baddeleyite-type hafnia, Ta in an interstitial position, total magnetic moment 1 μB for q = -2 and 0 μB for q = -3
functional: r2SCAN
remark: one charge is never the lowest (negative U); one charge would lose its carrier to a band; such values missed their lab check
relaxation energy (charge -2, from the geometry of charge -3): 0.67 eV
Huang Rhys factor (charge -2, from the geometry of charge -3): 28
effective phonon energy (charge -2, along the -2/-3 configuration coordinate): 15 meV
effective phonon energy (charge -3, along the -2/-3 configuration coordinate): 16 meV